Computed values

Q: What does DFT (PBEsol) give for AgCdAsS$_{4}$ (space group I$\bar{4}$)?
A: The static k value is 10.2.

In the lab, unstrained Ba2YNbO6 (Fm-3m) shows a static permittivity of 29 (ceramic, 300 K, at 4.9 GHz).
Q: What does DFT (PBEsol) give for BYNO (Ba$_{2}$YNbO$_{6}$) (space group Fm$\bar{3}$m) (+1% uniaxial strain along [111]) (remark: doubtful)?
A: The static k value is 84.8.

Task: estimate the DFT (PBEsol) result for ordered K0.5Rb2.5CuBr2 (space group C2/m).
Answer: static k value 6.2

Q: What does DFT (PBEsol) give for anti-CdCl2-type cesium oxide (space group R$\bar{3}$m)?
A: The static k value is 11.6.

Task: estimate the DFT (PBEsol) result for Ba$_{2}$TiSnO$_{6}$ (space group Fm$\bar{3}$m) (-1.5% biaxial strain in the (001) plane).
Answer: static k value 29.6

Task: estimate the DFT (PBEsol) result for CuAgAsO3 (space group Pc) (remark: doubtful).
Answer: static k value 15.8

Task: estimate the DFT (PBEsol) result for LiSb3O4Br2 (space group Amm2).
Answer: static k value 37.9

Q: What does DFT (PBEsol) give for GaAlPAs (space group P3m1) (+3% biaxial strain in the (0001) plane) (remark: doubtful)?
A: The static k value is 13.7.

Q: What does DFT (PBEsol) give for double perovskite Ba2CdWO6 (space group Fm-3m) (remark: doubtful)?
A: The static k value is 42.1.

Q: What does DFT (PBEsol) give for YSc$_{2}$InN$_{4}$ (space group Cm)?
A: The static k value is 52.5.

Task: estimate the DFT (PBEsol) result for YTa$_{3}$O$_{9}$ (space group Pnma).
Answer: static k value 39.0

Q: What does DFT (PBEsol) give for Li$_{3}$CrO$_{3}$H$_{3}$ (space group R3)?
A: The static k value is 12.8.